Q: What does MS2 give for cesium sodium cadmium arsenide (CsNaCd<sub>2</sub>As<sub>2</sub>) in P-3m1 (remark: doubtful: it includes the strain energy of another functional's geometry)?
A: The formation energy is -0.36 eV per atom.

Q: What does DFT-LDA give for HfZr3O in Pm-3m (remark: doubtful: it includes the strain energy of another functional's geometry)?
A: The formation energy is -1.26 eV per atom.

Q: What does DFT-LDA give for BaNiIn in P63/mmc (remark: doubtful: it includes the strain energy of another functional's geometry)?
A: The formation energy is -0.11 eV per atom.

Q: What does MS-PBEl give for intermetallic Rh<sub>2</sub>Al<sub>2</sub>Sn in P-3m1?
A: The formation energy is -0.70 eV per atom.

When MgO4S (orthorhombic) is measured, the formation enthalpy is -1278.2 kJ/mol, or -2.2079 eV/atom (298 K).
Task: estimate the r2SCAN meta-GGA result for MgO<sub>4</sub>S in I4<sub>1</sub>/amd.
Answer: formation energy -2.10 eV per atom

Task: estimate the DFT-LDA result for intermetallic YRhAu<sub>2</sub> in I4/mmm (remark: doubtful: it includes the strain energy of another functional's geometry).
Answer: formation energy -0.67 eV per atom

Q: What does N12 give for silver manganese tin sulfide (Ag<sub>2</sub>MnSnS<sub>4</sub>) in I-42m?
A: The formation energy is -0.06 eV per atom.

Task: estimate the GGA-PBEsol result for Na6Ga2As3P in Cm.
Answer: formation energy -0.41 eV per atom